Computed values

| formula | symmetry | system | theory | remark | result |
|---|---|---|---|---|---|
| HfSeTe | P3m1 | sheet, 2 layers | vdW-DF-cx | - | density of states within about 0.2 eV of the Fermi energy 0.221 states/eV per atom |
| Au2 Ca1 Cd1 | Fm-3m, #225 | (110) surface plane, 7.3 Å slab | PBEsol | doubtful | density of states within about 0.2 eV of the Fermi energy 0.436 states/eV per atom |
| Al1 Si1 Sr1 | P-6m2, #187 | (11-20) surface plane, 6.4 Å slab | PBEsol | doubtful | density of states within about 0.2 eV of the Fermi energy 0.401 states/eV per atom |
| As1 Li1 Si1 Zr1 | P4/nmm, #129 | (100) surface plane, 3.6 Å slab | PBEsol | doubtful | density of states within about 0.2 eV of the Fermi energy 0.392 states/eV per atom |
| C1 Cr1 S1 | Pmn21, #31 | (100) surface plane, 5.8 Å slab | PBEsol | doubtful | density of states within about 0.2 eV of the Fermi energy 0.713 states/eV per atom |
| hcp aluminum | P63/mmc, #194 | (0001) surface plane, 9.4 Å slab | PBEsol | doubtful | density of states within about 0.2 eV of the Fermi energy 0.519 states/eV per atom |
| body-centered cubic niobium metal | - | - | SCAN | - | density of states within about 0.2 eV of the Fermi energy 1.397 states/eV per atom; Fermi velocity averaged over the Fermi surface 6.073 10⁵ m/s |
| LiRh | P-6m2 | - | PBE | - | density of states within about 0.2 eV of the Fermi energy 0.766 states/eV per atom; Fermi velocity averaged over the Fermi surface 4.368 10⁵ m/s |
| Hf1 Si4 Ti1 | F222, #22 | (110) surface plane, 8.5 Å slab | PBE | - | density of states within about 0.2 eV of the Fermi energy 0.583 states/eV per atom |
| Sn3 Y1 | Pm-3m, #221 | (111) surface plane, 8.0 Å slab | r2SCAN+rVV10 | doubtful | density of states within about 0.2 eV of the Fermi energy 0.317 states/eV per atom |
| Mn1 Mo1 | Cmmm, #65 | - | PBEsol | - | density of states within about 0.2 eV of the Fermi energy 1.022 states/eV per atom; Fermi velocity averaged over the Fermi surface 4.177 10⁵ m/s; spin polarisation in the vicinity of the Fermi level 40.36 %; largest on-site spin moment 1.484 μB |
| Au1 Sb2 Sn2 | Aea2, #41 | (100) surface plane, 9.9 Å slab | PBEsol | - | density of states within about 0.2 eV of the Fermi energy 0.348 states/eV per atom |
| Ta2NbP3 | P-62m | (10-10) surface, 9.9 Å film | r2SCAN | - | density of states within about 0.2 eV of the Fermi energy 0.303 states/eV per atom |
| Ag3 Pd1 | Pm-3m, #221 | - | RPBE | doubtful | density of states within about 0.2 eV of the Fermi energy 0.263 states/eV per atom |
| C54 titanium disilicide | Fddd, #70 | (001) surface plane, 6.4 Å slab | PBE | - | density of states within about 0.2 eV of the Fermi energy 0.920 states/eV per atom |
| Al4 Cu1 Ru1 | R-3m, #166 | (11-20) surface plane, 4.1 Å slab | PBE | - | density of states within about 0.2 eV of the Fermi energy 0.731 states/eV per atom |
| Co1 Fe1 Ni2 | Pmmm, #47 | - | PBEsol | - | density of states within about 0.2 eV of the Fermi energy 1.823 states/eV per atom; Fermi velocity averaged over the Fermi surface 1.738 10⁵ m/s; spin polarisation in the vicinity of the Fermi level 9.82 %; largest on-site spin moment 2.430 μB |
| Fe2 S1 Se1 | P4mm, #99 | isolated sheet, 1L | PBE+D3(BJ) | doubtful | density of states within about 0.2 eV of the Fermi energy 0.603 states/eV per atom |
| TiAs | P63/mmc | (11-20) surface, 5.5 Å film | PBE | - | density of states within about 0.2 eV of the Fermi energy 0.682 states/eV per atom |
| Co1 Fe3 Ni1 Pd1 | Amm2, #38 | - | AM05 | - | density of states within about 0.2 eV of the Fermi energy 0.864 states/eV per atom; spin polarisation in the vicinity of the Fermi level -54.84 %; largest on-site spin moment 2.716 μB |
| L12 LaPb3 | Pm-3m, #221 | (111) surface plane, 5.7 Å slab | WC | doubtful | density of states within about 0.2 eV of the Fermi energy 0.783 states/eV per atom |
| molybdenum monocarbide (MoC) | F-43m, #216 | (110) surface plane, 4.9 Å slab | PBEsol | - | density of states within about 0.2 eV of the Fermi energy 0.386 states/eV per atom |
| Al2 Ca1 Si2 | P-3m1, #164 | - | PBEsol | - | density of states within about 0.2 eV of the Fermi energy 0.144 states/eV per atom |
| Pt2GeSi | Pmma | (100) surface, 7.4 Å film | PBEsol | - | density of states within about 0.2 eV of the Fermi energy 0.267 states/eV per atom |
| Fe1 Ru1 | Fd-3m, #227 | (001) surface plane, 5.5 Å slab | r2SCAN+rVV10 | not the ground state | density of states within about 0.2 eV of the Fermi energy 1.172 states/eV per atom; spin polarisation in the vicinity of the Fermi level 9.81 %; largest on-site spin moment 3.067 μB |
| rock-salt hafnium monocarbide | Fm-3m, #225 | - | PBEsol | - | density of states within about 0.2 eV of the Fermi energy 0.143 states/eV per atom |
| AlB2-type niobium diboride | P6/mmm, #191 | (11-20) surface plane, 10.8 Å slab | PBEsol | doubtful | density of states within about 0.2 eV of the Fermi energy 0.328 states/eV per atom |
| Ge2 Ir1 Ni1 | Pmn21, #31 | - | revPBE | - | density of states within about 0.2 eV of the Fermi energy 0.198 states/eV per atom |
| β-manganese dioxide | - | (100) surface plane, 11.1 Å slab | PBE | not the ground state | density of states within about 0.2 eV of the Fermi energy 0.244 states/eV per atom; largest on-site spin moment 2.468 μB |
| B2 MgAu | Pm-3m | - | LDA | - | density of states within about 0.2 eV of the Fermi energy 0.273 states/eV per atom; Fermi velocity averaged over the Fermi surface 13.83 10⁵ m/s |
| Fe1 Ni1 Pt1 | P3m1, #156 | (11-20) surface plane, 5.3 Å slab | LDA | - | density of states within about 0.2 eV of the Fermi energy 1.157 states/eV per atom; spin polarisation in the vicinity of the Fermi level -63.74 %; largest on-site spin moment 3.081 μB |
| B20 manganese monosilicide | - | (001) surface plane, 4.5 Å slab | PBEsol | - | density of states within about 0.2 eV of the Fermi energy 0.647 states/eV per atom; spin polarisation in the vicinity of the Fermi level -21.20 %; largest on-site spin moment 2.885 μB |